Simulation summary

## Ag2InGaSe4 (I-4), (100) surface, 9.0 Å film
PBE+D3 results
ionization energy: 5.47 eV

## rutile-type O$_2$Si, (001) surface plane, film thickness 5.4 Å
HSE06@PBE results
ionization energy: 9.33 eV
experimental value: O2Si (amorphous): ionisation energy = 9.4 eV

## GeBi2Te4, sheet
DFT (PBEsol) results
remark: doubtful
ionization energy: 5.19 eV

## BiCsF$_6$, slab cut parallel to the (11$\bar{2}$0) plane, ca. 8 Å thick
DFT (PBEsol) results
ionization energy: 9.65 eV